First-principles data

Within PBEsol, the band of the Hf-O stretch of OH bonded to Hf (one mode per cell) at the reacting site before the step Hf-O-H* + Ti(OMe)4 → Hf-O-Ti(OMe)3* + MeOH (earlier: HfCl4 binds at O-H and loses Cl as HCl, then H2O replaces the grafted group's Cl with OH, releasing HCl (three times)) on α-cristobalite SiO2(101) with 4.9 single silanols per nm² (1.6 nm² cell) (remark: not checked against measurements; less sure, as it couples to atoms that were held) is found to have an integrated IR absorption intensity per cell, polarised along the surface normal of 71 km/mol.